Calculated properties

H/Si(100)-(2×1) at 1 ML coverage (one H on each dimerized Si), band of the symmetric B-Cl stretch of Cl bonded to B (mixed with the motion of the slab's own bonds; Si-B stretch of B bonded to two Cl and Si; one mode per cell) at the reacting site after the step Si-H* + BCl3 → Si-BCl2* + HCl, simulation cell of 1.2 nm² by DFT (PBEsol) (remark: not checked against measurements; the product may have lower forms; less sure, as it couples to atoms that were held) -> out-of-plane IR intensity per cell 2.6 km/mol
a-SiO2 (4.1 OH/nm²), band of the bend of CH bonded to two C and Hf (mixed with the C-C stretch of CH bonded to two C and Hf; the 2nd highest in wavenumber of 5 such; 2 modes per cell) at the reacting site before the step O-H* + O-Hf(C5H5)(NMe2)2* → (O)2Hf(C5H5)(NMe2)* + HNMe2 (earlier: HfCp(NMe2)3 binds at O-H and loses NMe2 as HNMe2), simulation cell of 1.5 nm² by DFT (PBEsol) (remark: not checked against measurements; one small patch, and a learned potential made the glass; rough, from few k-points) -> IR intensity per cell summed over both in-plane directions 1.8 km/mol